Computed values

compound & case & functional & result \\
\hline
gaseous CCl2Br2 & name: dibromodichloromethane & ωB97M-V without VV10//ωB97X-D3(BJ) & μ_tot 0.14 D; orientationally averaged static electronic polarizability 12.5 Å3 \\
K–Ge pair (neutral atoms, isolated) & lowest electronic state found, positive when Ge carries the partial positive charge & scalar-relativistic r2SCAN & dipole moment at R = 1.1 Å -5.63 D; dipole moment at R = 1.2 Å -5.85 D; dipole moment at R = 1.3 Å -6.02 D; dipole moment at R = 1.4 Å -6.16 D; dipole moment at R = 1.5 Å -6.26 D; dipole moment at R = 1.6 Å -6.34 D \\
gaseous InCl2(OH) & - & PBE0-D3(BJ) & molecular dipole 1.34 D; energy of the highest-lying occupied molecular orbital -9.27 eV; theoretical E_LUMO − E_HOMO 6.64 eV; zero point energy 40.3 kJ mol⁻¹; standard molar entropy S°_m(298 K) 349 J/(mol K); harmonic frequency of the mode with the highest IR intensity 313 cm⁻¹ \\
gaseous TeH(CF3) & - & PBE0-D3(BJ) & molecular dipole 1.58 D; energy of the highest-lying occupied molecular orbital -7.04 eV; theoretical E_LUMO − E_HOMO 5.39 eV; zero point energy 53.5 kJ mol⁻¹; standard molar entropy S°_m(298 K) 333 J/(mol K); harmonic frequency of the mode with the highest IR intensity 1112 cm⁻¹ \\
gaseous Ge(tBu)4 & - & PBE0-D3(BJ) & molecular dipole 0.00 D; energy of the highest-lying occupied molecular orbital -6.95 eV; theoretical E_LUMO − E_HOMO 6.74 eV; zero point energy 1285.3 kJ mol⁻¹; standard molar entropy S°_m(298 K) 621 J/(mol K); harmonic frequency of the mode with the highest IR intensity 3019 cm⁻¹ \\
gaseous Sn(tBu)Cl3 & - & PBE0-D3(BJ) & molecular dipole 4.29 D; energy of the highest-lying occupied molecular orbital -8.17 eV; theoretical E_LUMO − E_HOMO 6.17 eV; zero point energy 327.4 kJ mol⁻¹; standard molar entropy S°_m(298 K) 457 J/(mol K); harmonic frequency of the mode with the highest IR intensity 376 cm⁻¹ \\
Ca–Te pair (neutral atoms, isolated) & lowest electronic state found, positive when Te carries the partial positive charge & scalar-relativistic r2SCAN & dipole moment at R = 1.2 Å -1.26 D; dipole moment at R = 1.3 Å -1.59 D; dipole moment at R = 1.4 Å -1.59 D; dipole moment at R = 1.5 Å -0.62 D; dipole moment at R = 1.6 Å -1.33 D; dipole moment at R = 1.8 Å -4.12 D \\
an isolated pair of neutral Sb and Bi atoms & lowest electronic state found, positive if the Bi end is positive & scalar-relativistic r2SCAN & dipole moment at R = 1.5 Å 0.12 D; dipole moment at R = 1.6 Å 0.14 D; dipole moment at R = 1.8 Å 0.22 D; dipole moment at R = 2 Å 0.36 D; dipole moment at R = 2.2 Å 0.51 D; dipole moment at R = 2.4 Å 0.64 D \\
gaseous Zr(vinyl)Cl3 & - & PBE0-D3(BJ) & molecular dipole 3.13 D; energy of the highest-lying occupied molecular orbital -8.53 eV; theoretical E_LUMO − E_HOMO 6.23 eV; zero point energy 116.4 kJ mol⁻¹; standard molar entropy S°_m(298 K) 410 J/(mol K); harmonic frequency of the mode with the highest IR intensity 421 cm⁻¹ \\
gaseous Se(tBu)Cl & - & PBE0-D3(BJ) & molecular dipole 2.73 D; energy of the highest-lying occupied molecular orbital -6.40 eV; theoretical E_LUMO − E_HOMO 4.64 eV; zero point energy 322.7 kJ mol⁻¹; standard molar entropy S°_m(298 K) 379 J/(mol K); harmonic frequency of the mode with the highest IR intensity 3040 cm⁻¹ \\
gaseous Mo(CO) & name: carbonylmolybdenum & ωB97M-V without VV10//ωB97X-D3(BJ) & μ_tot 4.24 D \\
Ru–Pt pair (neutral atoms, isolated) & lowest electronic state found, positive when Pt carries the partial positive charge & scalar-relativistic r2SCAN & dipole moment at R = 0.4 Å -4.62 D; dipole moment at R = 0.45 Å -0.26 D; dipole moment at R = 0.5 Å -2.72 D; dipole moment at R = 0.6 Å 1.41 D; dipole moment at R = 0.7 Å -2.31 D; dipole moment at R = 0.8 Å -2.72 D \\